DFT results

Crystal, Space group, Method, Electronic DOS in a window of about ±0.2 eV centered on the Fermi energy [states/eV per atom], Spin polarization near the Fermi level [%], Largest local spin magnetic moment μ_spin [μ_B]
rhombohedral potassium rhodium fluoride KRhF6, #148, r2SCAN+D3(BJ)-ATM, 0.704, -100, 1.105